DFT results

When orthorhombic ordered Ga0.25Al0.75P [Pmm2] (-0.75% biaxial strain in the (100) plane ({110} of the parent cubic lattice)) is calculated with PBEsol, the onset of strong absorption (10 per μm) is 3.052 eV, the reflectance at 589 nm is 30.50 %, the refractive index at 589 nm is 3.467, the extinction coefficient at 589 nm is 0.010, the refractive index at 193 nm is 0.967 and the extinction coefficient at 193 nm is 2.614. When BaTiP2O8 [P-3] is calculated with HSE12s, the onset of strong absorption (10 per μm) is 5.031 eV, the reflectance at 589 nm is 8.192 %, the refractive index at 589 nm is 1.802, the extinction coefficient at 589 nm is 0.000, the refractive index at 193 nm is 1.631 and the extinction coefficient at 193 nm is 0.246. We ran HSE06 on monoclinic Ga2AlB2P5 [Cm] and found that its onset of strong absorption (10 per μm) is 3.733 eV, its reflectance at 589 nm is 27.20 %, its refractive index at 589 nm is 3.180, its extinction coefficient at 589 nm is 0.005, its refractive index at 193 nm is 2.624 and its extinction coefficient at 193 nm is 3.433. When Sr2BaBN3 [P4/mmm] is calculated with r2SCAN, the onset of strong absorption (10 per μm) is 2.367 eV, the reflectance at 589 nm is 18.48 %, the refractive index at 589 nm is 2.459, the extinction coefficient at 589 nm is 0.317, the refractive index at 193 nm is 2.163 and the extinction coefficient at 193 nm is 0.786.